First-principles data

HfSeS [P3m1], sheet, 1 layer | PBE+D3(BJ) | average nearest-neighbor distance ⟨dNN⟩ 2.589 Å | out-of-plane distance between the outermost atoms 3.041 Å | a-axis length 3.673 Å
Ta3CN2(010) [Amm2], 9.0 Å film | DFT (PBEsol) | average nearest-neighbor distance ⟨dNN⟩ 2.037 Å | film thickness t from the outermost nuclear positions 8.074 Å | shortest interatomic distance 1.964 Å
CdAs2O6 (cadmium metaarsenate) [P-31m], (11-20) facet, 7.3 Å film | DFT (PBEsol) | average nearest-neighbor distance ⟨dNN⟩ 1.837 Å | film thickness t from the outermost nuclear positions 6.822 Å | shortest interatomic distance 1.681 Å
InN (indium mononitride), (10-10) facet, 6.1 Å film | r2SCAN meta-GGA | average nearest-neighbor distance ⟨dNN⟩ 2.072 Å | film thickness t from the outermost nuclear positions 4.122 Å | shortest interatomic distance 2.049 Å